formula; method; remark; adsorption energy referenced to the isolated gas-phase atom (negative if bound) [eV]
lone Ni adatom on a coherently strained 2 ML Ni overlayer on Cu(100); r2SCAN+rVV10; "this method missed its lab check on metal adatoms; the added element's arrangement is assumed"; -4.205